Formula & Space group & Theory & Result \\
\hline
GdEu₂SbO₆ & I4/m & r2SCAN meta-GGA & electron density of states mass 0.27 m_e; effective density of conduction states at 300 K 3.6e+18 per cm³; distance to the next conduction band of its spin 0.48 eV; distance to the conduction bottom of the other spin 0.36 eV; hole density of states mass 39 m_e; effective density of valence states at 300 K 6.1e+21 per cm³ \\
Co₃Cu₂O₈ & P1̄ & r2SCAN+U & electron density of states mass 3.2 m_e; effective density of conduction states at 300 K 1.4e+20 per cm³; distance to the next conduction band of its spin 0.34 eV; hole mass 1.9 m_e; hole density of states mass 2.8 m_e; effective density of valence states at 300 K 1.2e+20 per cm³ \\
PuTlSe₄ & P4/nbm & r2SCAN+rVV10 & electron density of states mass 3.3 m_e; effective density of conduction states at 300 K 1.5e+20 per cm³; distance to the next conduction band of its spin 0.05 eV; hole mass 2.1 m_e; hole density of states mass 3.4 m_e; effective density of valence states at 300 K 1.6e+20 per cm³ \\
FeLi₃O₄ & P2/c & r2SCAN+U & electron density of states mass 10 m_e; effective density of conduction states at 300 K 8e+20 per cm³; distance to the next conduction band of its spin 0.06 eV; hole mass 2.6 m_e; hole density of states mass 3.9 m_e; effective density of valence states at 300 K 2e+20 per cm³ \\